Simulation summary

| crystal | space group | system | theory | electronic density of states near the Fermi level (within about 0.4 eV) [states/eV per atom] |
|---|---|---|---|---|
| Ti8C4O3 | C2/m | Si substituting for C (site 3 of 3), 1 in 8 | r2SCAN meta-GGA | 0.433 |
| YAlGe | I4/mmm | neutral Al vacancy, 30-atom cell | r2SCAN+rVV10 | 0.338 |
| Sn₃Cu₄Au | #25 | zinc on the gold site, on 1 of 4 sublattice sites | HSE06 hybrid DFT | 0.309 |
| Ag₂Nb | #191 | - | vdW-DF-C09 | 0.430 |